First-principles data

Compound	Symmetry	System	Theory	Figure of merit zT at 600 K and optimal electron doping, with κl scaled from its 300 K value
Ag2MgSiTe4	I-42m	-	derived from AMSET without the carriers' screening of phonons (r2SCAN's bands fitted to HSE06's, with spin-orbit coupling), and from the phonons' Boltzmann equation (r2SCAN+rVV10)	0.7
ScInTe3	R3m	temperature: 300	derived from AMSET without the carriers' screening of phonons (r2SCAN's bands fitted to HSE06's, with spin-orbit coupling), and from the phonons' Boltzmann equation (r2SCAN+rVV10)	0.437
Zn2BeO3	Imm2	-	derived from AMSET without the carriers' screening of phonons (r2SCAN's bands fitted to HSE06's, with spin-orbit coupling), and from the phonons' Boltzmann equation (r2SCAN+rVV10)	0.0112
β-Zr2N2S	-	-	derived from AMSET without the carriers' screening of phonons (r2SCAN's bands fitted to HSE06's, with spin-orbit coupling), and from the phonons' Boltzmann equation (r2SCAN+rVV10)	0.054
Li2HgGeO4	I-42m	-	derived from AMSET without the carriers' screening of phonons (r2SCAN's bands fitted to HSE06's, with spin-orbit coupling), and from the phonons' Boltzmann equation (r2SCAN+rVV10)	0.053
MgCd2ZnSe4	I-42m	temperature: 600, bands: hse06, carriers: electrons, doping: 19	derived from AMSET without the carriers' screening of phonons (r2SCAN's bands fitted to HSE06's, with spin-orbit coupling), and from the phonons' Boltzmann equation (r2SCAN+rVV10)	0.082
Li2SiS3	Cmc21	-	derived from AMSET without the carriers' screening of phonons (r2SCAN's bands fitted to HSE06's, with spin-orbit coupling), and from the phonons' Boltzmann equation (r2SCAN)	0.134
BeZnSi2P4	I-4	-	derived from AMSET without the carriers' screening of phonons (r2SCAN's bands fitted to HSE06's, with spin-orbit coupling), and from the phonons' Boltzmann equation (r2SCAN)	0.1591
Na2AuP	Cmcm	-	derived from AMSET without the carriers' screening of phonons (r2SCAN's bands fitted to HSE06's, with spin-orbit coupling), and from the phonons' Boltzmann equation (r2SCAN)	0.74
AlSe	P63/mmc	-	derived from AMSET without the carriers' screening of phonons (r2SCAN's bands fitted to HSE06's, with spin-orbit coupling), and from the phonons' Boltzmann equation (r2SCAN+rVV10)	0.113
NaLuTe2	R-3m	-	derived from AMSET without the carriers' screening of phonons (r2SCAN's bands fitted to HSE06's, with spin-orbit coupling), and from the phonons' Boltzmann equation (r2SCAN+rVV10)	0.491
ZnPtO3	R-3	-	derived from AMSET without the carriers' screening of phonons (r2SCAN's bands fitted to HSE06's, with spin-orbit coupling), and from the phonons' Boltzmann equation (r2SCAN+rVV10)	0.099